Calculations on In₂AlP₃ (100) (I4̄m2) (6.1-Å-thick slab) with HSE06@PBE yield a calculated E_g (direct) of 1.500 eV.

Calculations on Sn₂STe (010) (Cm) (8.5-Å-thick slab) with HSE06 yield a calculated E_g (direct) of 1.198 eV.

Calculations on SrCaTi₂O₆ (100) (I4̄2m) (8.1-Å-thick slab) with PBE yield a calculated E_g (direct) of 2.485 eV.

Calculations on Na₆ZnSn₂ (C2/m) with r2SCAN (remark: doubtful: the gap is so narrow that the bands may be crossed or inverted) yield a calculated E_g (direct) of 0.525 eV.

With PBE, we obtain for Pb₃HgSeTe₃ (010) (Amm2) (12.1-Å-thick slab) a calculated E_g (direct) of 1.064 eV.

With HSE03, we obtain for SiGe (100) (Pmma) (H-terminated 9.9 Å slab) a calculated E_g (direct) of 1.601 eV.

With HSE06, we obtain for the (110) surface of KNaLi2Te2 (Pmma) (4.6 Å film) a calculated E_g (direct) of 2.805 eV.

Calculations on an atomically thin sheet of WMoS₂Te₂ (Cm) (number of layers: 2) with HSE06@PBE yield a calculated E_g (direct) of 1.467 eV.